First-principles data

crystal, method, remark, 0 K thermochemical limit for the reaction [eV]
gas-phase electron-impact dissociative ionization RuH2(PF3)4 + e⁻ → H⁺ + RuH(PF3)4 + 2e⁻, B2GP-PLYP-D3(BJ)//ωB97X-D3(BJ), not checked against measurements, 16.68